DFT results

HSE06+BSE predicts that carbon dioxide (CO2) (space group #5) (biaxial ε_∥ = -1%, (001) plane) has a binding energy of the lowest direct exciton of 1.674 eV, an energy of the lowest bright exciton of 8.470 eV and a refractive index at 589 nm with excitons of 1.696. Measurements on unstrained CO2 (cubic) find a refractive index of 1.4 (at 589 nm, solid CO2).
DFT-r2SCAN predicts that MgSbSe2I (space group #12) (under uniaxial strain of -0.8% in the [100] direction) has a volume of 28.3 Å³ per atom.